First-principles data

According to RPBE//rev-vdW-DF2, SiHCl2 adsorbed on Ni/Si-terminated NiSi(111) precovered with 1.9 (EtCp) per nm² (1.54 nm² cell) (remark: the same calculation in rev-vdW-DF2 missed its lab check on clean surfaces) has a formation energy w.r.t. HCl(g) + SiH4(g) + H2(g) of -1.86 eV.